{"compound": "CrP", "space_group": "Pnma", "method": "r²SCAN", "shear modulus [GPa]": 93, "Young's modulus E [GPa]": 205}